Computed values

Formula  System  Method  Remark  Result
bare W(100)  one impact of a neutral 25 eV He atom, incident along the normal, on a line that passes 1.86 Å from W at the top and 1.99 Å from W at the top, slab at 0 K, depths below the host's highest atom, negative above it  r2SCAN molecular dynamics  one trajectory, not a mean  potential energy gain after 12.4 fs 13.19 eV; potential energy gain after 14.9 fs 7.34 eV; potential energy gain after 28.4 fs 22.43 eV; potential energy gain after 50.9 fs 9.43 eV; potential energy gain after 125.9 fs 14.51 eV; potential energy gain after 276.3 fs 13.30 eV
a-In-Zn-O (cation ratio In:Zn = 1:3)  O atom (neighbours Zn at 2.06 Å (which has 3 O), In at 2.12 Å (5 O), In at 2.17 Å (5 O), In at 2.33 Å (6 O); 2.72 Å from the defect) at an O vacancy (charge 0; the missing O was bonded to 1 In and 3 Zn; nearest metals Zn at 1.6 Å, Zn at 1.8 Å, Zn at 1.8 Å, In at 2.6 Å and Zn at 3.1 Å)  HSE06 on r2SCAN geometries  such values missed their lab check; a learned potential made the glass  C_Q(¹⁷O) -3.98 MHz; ηQ 0.40
α-cristobalite SiO2(101) with 4.9 single silanols per nm²  reaction O-SiH3* + H2O2 → O-SiH2(OH)* + H2O (oxidant's insertion; following O-H* + SiH3(NiPr2) → O-SiH3* + HNiPr2; the grafted Si is bonded to one O of the surface), 1.63 nm² cell  transition-state theory on rev-vdW-DF2//r2SCAN+rVV10  not checked against measurements  log10 of the rate coefficient in s⁻¹ for crossing the barrier out of the adsorbed state at 300 °C 7.3; log10 of the rate coefficient in s⁻¹ for crossing the barrier out of the adsorbed state at 400 °C 7.9
the reaction H2* → 2 H* on Al-terminated Al3Ta(110) precovered with 3.6 N(CH3)2 per nm²  1.4 nm² cell  RPBE//rev-vdW-DF2  the saddle is mainly another motion than the bond's breaking; it binds differently on the clean surface  ETS(covered) − ETS(clean), both relative to the gas phase -0.02 eV